Formula	Symmetry	Case	Functional	Remark	Surface formation energy [J/m²]
Cu2Sn3 (0001)	No. 167	7.9 Å film	BEEF-vdW	doubtful: it includes the strain energy of another functional's geometry	0.78
CaAuInGa (110)	No. 36	12.5 Å film	PET-OMat-S (machine-learned potential)	-	0.75
Hf6GaP2 (10-10)	No. 189	12.3 Å film	optB88-vdW	doubtful: it includes the strain energy of another functional's geometry	1.94
FeAuSb4	P2/m	(110) surface, 9.4 Å film	WC	doubtful: it includes the strain energy of another functional's geometry	0.70
Pd2Ge3 (001)	No. 62	9.5 Å film	optB88-vdW	doubtful: it includes the strain energy of another functional's geometry	1.22
FeCoGaSi	F-43m	(110) surface, 3.9 Å film	PET-OMat-S (machine-learned potential)	-	1.35
WMo2Ge6 (010)	No. 71	16.4 Å film	MS1	doubtful: it includes the strain energy of another functional's geometry	1.79
RbNa2Bi (100)	No. 59	10.9 Å film	PBEsol	-	0.32